{"formula": "Sr2Cr2O5N", "sg": "P4/mmm", "xc": "r2SCAN+U", "nearest neighbours (Cr–N) [Å]": 1.80, "nearest neighbours (Cr–O) [Å]": 1.94, "nearest neighbours (Sr–O) [Å]": 2.68}
{"formula": "Ca2ZnBiSb", "sg": "#59", "xc": "r2SCAN+rVV10", "elastic constant (C11) [GPa]": 96.0, "elastic constant (C12) [GPa]": 23.2, "elastic constant (C13) [GPa]": 26.8, "elastic constant (C22) [GPa]": 64.3, "elastic constant (C23) [GPa]": 25.6, "elastic constant (C33) [GPa]": 68.4}